With RPBE//rev-vdW-DF2, we obtain for SiHCl₃* → SiCl₃* + H* on Rh(100) (remark: not checked against measurements) a reaction energy (each species adsorbed separately) of -1.75 eV.
Calculations on a pair made of an Al-for-Zr substitution and a W-for-Hf substitution (Al_{Zr}–W_{Hf}) in ordered Hf₀.₅Zr₀.₅O₂ (space group Pc, #7) (polar orthorhombic phase, Hf and Zr in alternate (001) planes, charge 0, spin 1/2, about C1 symmetry, nucleus: O with 1 W at 2.06 Å, 2 Zr at 2.12 to 2.24 Å, 1 Hf at 2.35 Å and 1 O at 2.37 Å, 2.06 Å from the atom with the most spin) with HSE06 yield a principal ¹⁷O hyperfine value (smallest in size) of 4.58 MHz, a principal ¹⁷O hyperfine value (middle in size) of 7.46 MHz, a principal ¹⁷O hyperfine value (largest in size) of -11.8 MHz and a core-polarization part of the isotropic ¹⁷O hyperfine coupling of 2.63 MHz.
With HSE06, we obtain for a pair made of a Mn-for-Ga substitution and a Si-for-Ga substitution (Mn_{Ga}–Si_{Ga}) in α-gallium mononitride (charge +1, spin 2, about Cs symmetry, nucleus: Ga with 4 N at 1.94 to 1.95 Å, 3.2 Å from the atom with the most spin, mean of 2 alike) (remark: the isotropic part lacks core polarization) an isotropic ⁶⁹Ga hyperfine coupling a of 16.6 MHz and an axial ⁶⁹Ga hyperfine coupling b (A∥ = a + 2b) of 1.26 MHz.
With ωB97M-V/SMD//B3LYP-D4, we obtain for the oxidation of the Si–Si bond in the silicon cluster model SiF₃-SiH₂F by HO₂⁻ in aqueous solution (3 more waters included explicitly, 1 mol dm⁻³ etchant, oxidation proceeds stepwise) (remark: this method missed its lab check) an electronic energy of the product complex relative to the separated reactants of -727.5 kJ/mol.
With r²SCAN+rVV10//rev-vdW-DF2, we obtain for RuCl₄ adsorbed on Ru(0001) with an Zn precoverage of 15.7 nm⁻² (slab area 1.02 × 10⁻¹⁴ cm² per cell) (remark: the same calculation in rev-vdW-DF2 missed its lab check on clean surfaces; it may split as it lands; may be bound too weakly, as this method favours another spin) a change in adsorption energy from the clean surface (positive if weaker) of 2.32 eV.
With r2SCAN, we obtain for InSb (F-43m) with S on 1.56% of the Sb sites (2.3×10²⁰ cm⁻³) (periodic array of neutral dopants, at the undoped r2SCAN+rVV10 lattice, no spin-orbit coupling) (remark: the same calculation in HSE06 missed its lab check; the band is ill-defined at some k-points; the sampled k-points may miss some valleys) an optical effective mass of the electrons of 0.162 m_e and a unscreened plasma energy of 1.38 eV.
Calculations on an ordered monolayer of the phosphonic acid C8H19O3P (R-PO(OH)2 → RPO3H* + H*, R = octyl, H* on a surface anion) on bare tetragonal SrTiO3(001), TiO2-ended with rev-vdW-DF2 (remark: not checked against measurements; a small difference, which magnifies errors; at one density or more, a proton has passed between the heads, so the equation gives their average form) yield a reaction energy per added molecule (on going from 3.30 to 4.95 per nm², negative if favourable) of -1.8 eV.
With optB86b-vdW, we obtain for a bilayer of BiTeBr (Te-Bi-Br from the bottom) midway between AbC AbC and AbC BcA stacking (site order: bottom to top, uppercase = anion) (remark: not checked against measurements) an electrostatic potential step (vacuum above minus below) of -1548.0 mV.
With HISS, we obtain for an As vacancy near the heterointerface of Al₀.₂₅Ga₀.₇₅As grown pseudomorphically on GaAs(001) (distance from interface 1 into GaAs = 6.4 Å, 4 bonds to Ga) (remark: one site in one model; the same calculation in HSE06 missed its lab check) an effective correlation energy U (charge +2) of -0.20 eV, an effective correlation energy U (charge +1) of 0.94 eV and an effective correlation energy U (charge 0) of -0.09 eV.
Calculations on the removal of one surface atom as GeO(g) on Ge(111), with one H on each top Ge atom, after adsorbing 2.4 O per nm² (1.25 nm² cell) with rev-vdW-DF2//r²SCAN+rVV10 (remark: not checked against measurements; an upper bound) yield a removal energy (at the easiest site found, with any ligands taken from the surface) of 3.35 eV.
With rev-vdW-DF2, we obtain for gaseous Cr(C10H21O)3O (C10H21O has SMILES CC(C)(C)C(C)([O-])C(C)(C)C) (from the crystal with space group C2/c, 4 formula units per primitive cell) a dipole moment of 1.16 D and a mean Cr-O bond length of 1.727 Å.
With HSE06 ΔSCF on r²SCAN+rVV10 geometries, we obtain for a C atom (in C8H18N2W; bonded to 3 H and C; one of 6 alike) of the adsorbed product of the step O-H* + O-W(NtBu)2(NMe2)* → (O)2W(NtBu)2* + HNMe2 (earlier: W(NtBu)2(NMe2)2 binds at O-H and loses NMe2 as HNMe2) on amorphous InGaZnO₄ bearing 6.9 OH groups per square nanometer (coverage = 0.86/nm2) (remark: not checked against measurements; one small patch, and a learned potential made the glass; the surface is metastable, as it has a lower form; the product may have lower forms) a core-level C 1s binding-energy shift (relative to C bonded to 3 H and C in gaseous W(NtBu)2(NMe2)2) of -0.14 eV.
With r2SCAN, we obtain for the 28 In atoms in non-crystalline In–Ga–Zn oxide with [In]:[Ga]:[Zn] = 2:1:2 (quenched sample no. 5, free of defects) (remark: not checked against measurements; a learned potential made the glass) a standard deviation over atoms of the initial-state In 1s shift of 0.32 eV, a lowest initial-state In 1s binding-energy shift (relative to their mean) of -0.65 eV and a highest initial-state In 1s binding-energy shift (relative to their mean) of 0.59 eV.
With r2SCAN, we obtain for an O atom (bonded to 2 In and 1 Ga; 3.02 Å from the defect) at an O vacancy holding two H (charge +2; as one H on metal and a hydroxyl; the missing O was bonded to 1 In, 2 Ga and 1 Zn; nearest metals Ga at 1.8 Å, Ga at 2.3 Å, In at 2.4 Å, Zn at 2.8 Å and Ga at 3.4 Å) in non-crystalline In–Ga–Zn oxide with [In]:[Ga]:[Zn] = 2:3:1 (remark: such values missed their lab check; a learned potential made the glass; the sign means little, as η is near 1) a quadrupole coupling C_Q of ¹⁷O of -2.12 MHz and a field-gradient asymmetry η of 0.95.
With scalar-relativistic CCSD(T), we obtain for the isolated neutral P–Fe diatomic system (energies in the center-of-mass system, collision at zero impact parameter, lowest state found) (remark: not checked against measurements) a distance of closest approach (at 1 eV) of 1.635 Å, a distance of closest approach (at 3 eV) of 1.534 Å, a distance of closest approach (at 30 eV) of 1.136 Å, a distance of closest approach (at 100 eV) of 0.887 Å, a distance of closest approach (at 300 eV) of 0.682 Å and a distance of closest approach (at 1000 eV) of 0.4601 Å.
With PBEsol, we obtain for randomly placed Re atoms on Ir sites in iridium (space group Fm3̄m, #225) (12.0 defects per 100 lattice sites) a shortest distance from Re to the nearest Re of 2.66 Å, a shortest distance from Re to the nearest Ir of 2.65 Å and a shortest distance from Ir to the nearest Ir of 2.66 Å.
With transition-state theory on HSE06-D3(BJ)//r²SCAN+rVV10, we obtain for the reaction O-H* + MgCp2 → O-Mg(C5H5)* + CpH (first ligand exchange) on hydroxylated anatase TiO2(001), with 4.7 terminal OH per nm² (1.28 nm² cell) (remark: r2SCAN+rVV10 missed its lab check on barriers; a structure isn't fully relaxed; charge probably enters the slab's conduction band, so it's sensitive to the k-mesh and method) a log10 of the rate constant of crossing the barrier in s⁻¹ (from the adsorbed state, 100 °C) of 8.1, a log10 of the rate constant of crossing the barrier in s⁻¹ (from the adsorbed state, 200 °C) of 9.2, a log10 of the rate constant of crossing the barrier in s⁻¹ (from the adsorbed state, 300 °C) of 9.9 and a log10 of the rate constant of crossing the barrier in s⁻¹ (from the adsorbed state, 400 °C) of 10.4.
With PBEsol on HSE06 geometries, we obtain for a pair made of a B-for-Ga substitution and a Ga vacancy (B_{Ga}–V_{Ga}) in ZB gallium monoarsenide (charge 0, spin 3/2, about Cs symmetry, nucleus: As with 3 Ga at 2.46 Å, 3.89 Å from the atom with the most spin, mean of 2 alike) (remark: the ground state is unsure; not a gapped ground state in this method; the isotropic part lacks core polarization; in a test radical the isotropic part was over 25% off the all-electron value) an isotropic ⁷⁵As hyperfine coupling a of 113 MHz and an axial ⁷⁵As hyperfine coupling b (A∥ = a + 2b) of 25.2 MHz.
Calculations on an interstitial W atom (Wᵢ) in α-aluminum(III) oxide (total spin moment of 1 μB in the +3 charge state and 2 μB in the +2 charge state, with a metastable structure in the +3 charge state) with HSE06 (remark: one charge is never the lowest (negative U); the same atoms are lower as another defect; such values missed their lab check) yield a relaxation energy (charge +3, from the geometry of charge +2) of 1.12 eV, a Huang Rhys factor (charge +3, from the geometry of charge +2) of 13, an effective phonon energy (charge +3, along the +3/+2 configuration coordinate) of 81 meV, a relaxation energy (charge +2, from the geometry of charge +3) of 1.14 eV, a Huang Rhys factor (charge +2, from the geometry of charge +3) of 13 and an effective phonon energy (charge +2, along the +3/+2 configuration coordinate) of 82 meV.
With r2SCAN, we obtain for a pair made of an Y-for-Hf substitution and an O vacancy (Y_{Hf}–V_{O}) in monoclinic hafnium(IV) oxide (space group P2₁/c, #14) (O site with 3 Hf ligands, mean bond length 2.08 Å, net spin moment 0 μB when the charge is -1 and 1 μB when it is -2) (remark: the pair isn't bound at some charges; one charge would lose its carrier to a band; such energies were too low in their lab check) a vertical photoionization energy (electron release from charge -2) of 0.60 eV.
With DD-PBE0 on HSE06 geometries, we obtain for a pair made of substitutional Au and substitutional Te (Au_{Si}–Te_{Si}) in elemental silicon-I (charge 0, spin 1/2, about Cs symmetry, nucleus: Si with 4 Si at 2.36 to 2.37 Å, 3.81 Å from the atom with the most spin, mean of 2 alike) a net spin on the atom (in its Voronoi cell) of 0.042 electrons.
Calculations on a random atom in amorphous InGaO_x (In/Ga = 1/1) (in the absence of defects) with LAK ΔSCF on r²SCAN geometries (remark: not checked against measurements; a learned potential made the glass) yield a core-level O 1s binding-energy shift (relative to its element's mean in the defect-free film, mean over 64 sites) of 0.04 eV, a core-level O 1s binding-energy shift (relative to its element's mean in the defect-free film, lowest of 64 sites) of -1.26 eV, a core-level O 1s binding-energy shift (relative to its element's mean in the defect-free film, highest of 64 sites) of 1.07 eV, a scatter (1σ) of the core-level O 1s binding-energy shift (over 64 sites) of 0.45 eV, a core-level O 1s binding-energy shift (relative to its element's mean in the defect-free film, mean over the 15 sites where it's bonded to 2 In and 1 Ga) of -0.18 eV and a core-level O 1s binding-energy shift (relative to its element's mean in the defect-free film, mean over the 12 sites where it's bonded to 2 In and 2 Ga) of 0.34 eV.
With ωB97M-V//r²SCAN+rVV10, we obtain for EtSH adsorbed on fluorinated hexagonal La2O3(0001), with 15.0 F per nm² (coverage 0.83 per nm², intact) (remark: not checked against measurements; one of several forms of this termination; the surface is metastable, as it has a lower form) an adsorption energy (negative if bound) of -0.71 eV.
With r2SCAN, we obtain for an extra Ir atom in organosilicate glass (SiCOH) with CH₂ as a quarter of its bridges (charge state 0, averaged over the lowest-energy site in each cell) (remark: this method missed its lab check; the glass is a bond-switching model) a distance from Ir to its nearest atom of 2.04 Å.